Simulation summary

formula, space group, method, result
LaMgPt2Zn2, "P-3m1, trigonal", r²SCAN, imaginary part of the interband dielectric function at 3 eV 13; imaginary part of the interband dielectric function at 5 eV 6.4
Ba3Y(BO3)3, R-3, HSE, computed smallest valence-to-conduction band separation at the same k-point 6.50 eV; computed band gap in the presence of spin-orbit coupling 6.45 eV
Ag2ZnAl, "P2/m, monoclinic", r²SCAN, R at λ = 450 nm 72 %; R at λ = 550 nm 74 %; R at λ = 633 nm 73 %; R at λ = 650 nm 72 %
C4H10ClNO2, "P21/c, monoclinic", r²SCAN+rVV10, Cl quadrupolar coupling constant CQ (absolute value) 5.10 MHz; maximum chlorine nuclear quadrupole resonance (NQR) frequency 2.72 MHz
MnAu4Zn3, "P4/mmm, tetragonal", r²SCAN, bulk modulus B0 131 GPa
Li2AgCrCl6, R3, r²SCAN+U, EFG tensor eigenvalue Vzz for Ag 0.62 ×10²¹ V/m²; quadrupole asymmetry parameter for silver 0.00; EFG tensor eigenvalue Vzz for Cr -0.026 ×10²¹ V/m²; quadrupole asymmetry parameter for chromium 0.00; Cr quadrupolar coupling constant CQ (absolute value) 0.095 MHz; maximum chromium nuclear quadrupole resonance (NQR) frequency 0.047 MHz
Sc5Sn3As, P63/mcm, r²SCAN, DOS(EF) 0.33 per eV per atom
PbSnO4, Cmmm, r²SCAN, conduction-band density-of-states effective mass 0.14 m₀; conduction-band effective DOS at room temperature 1.3e+18 cm^-3; effective mass of holes 1.8 m₀; hole density-of-states effective mass 1.7 m₀; effective density of states at the valence band edge at room temperature 5.5e+19 cm^-3; splitting of the top two valence bands 0.47 eV